First-principles data

amorphous SiO2 with 4.1 OH/nm², band of the Hf-N stretch of N bonded to two C and Hf (mixed with the rock of CH3 bonded to C; the higher in wavenumber of 2 such; one mode per cell) at the reacting site before the step O-H* + (O)2Hf(NEtMe)2* → (O)3Hf(NEtMe)* + HNEtMe (earlier: Hf(NEtMe)4 binds at O-H and loses NEtMe as HNEtMe, then the grafted group loses NEtMe as HNEtMe to another O-H), 1.5 nm² per periodic cell by rev-vdW-DF2 (remark: not checked against measurements; one small patch, and a learned potential made the glass) => infrared intensity (per cell, field normal to the surface) 0.0 km/mol